DFT results

- CoIrPt2Cu2 [C2/m]: PBEsol+DMFT largest lasting moment of a d shell in the paramagnet 1.528 μB, largest instantaneous moment of a d shell 1.842 μB, mass enhancement of the quasiparticles 2.636
- MgVBr<sub>6</sub> [R-3, #148], -1.5% biaxial strain in the (0001) plane: PBEsol+DMFT largest lasting moment of a d shell in the paramagnet 1.194 μB, largest instantaneous moment of a d shell 1.877 μB, mass enhancement of the quasiparticles 2.384